First-principles data

mBJ gives Na<sub>2</sub>Bi<sub>2</sub>O<sub>3</sub>Se (space group No. 44) a calculated smallest direct gap of 2.279 eV.
RPBE gives Au<sub>4</sub>Cd (space group No. 166) a calculated band gap of 0.0 eV.
GGA-PBEsol gives In<sub>2</sub>ScAlN<sub>4</sub> (space group No. 82) a volume of 14 Å³/atom.
SCAN gives TiIrO<sub>4</sub> (space group No. 119) (+1% uniaxial strain along [110]) a density of states within about 0.2 eV of the Fermi level of 0.576 states/eV per atom.